Computed values

Within PBEsol, Mn6PbGaC2 in #123 is found to have an electronic DOS in a window of about ±0.2 eV centered on the Fermi energy of 0.781 states/eV per atom, a spin polarization P close to the Fermi level of -41.54 % and a largest local spin magnetic moment μ_spin of 2.251 Bohr magnetons.

Experimentally, unstrained InSe (rhombohedral, R3m) has a smallest direct gap of 1.35 eV. Within PBE+D3, monoclinic InSe in C2/m (+2.25% biaxial strain in the (010) plane) (remark: doubtful: it relaxed to a cell whose proportions differ from the given one's by over 8%) is found to have a calculated minimum direct energy gap of 1.216 eV.

Within LAK, Li2TaNbO6 in #83 (at 6 GPa) is found to have a calculated minimum direct energy gap of 2.955 eV.

RbCrAsO4 in #2 was studied in PBE+U, where its volume equals 17.6 Å3/atom.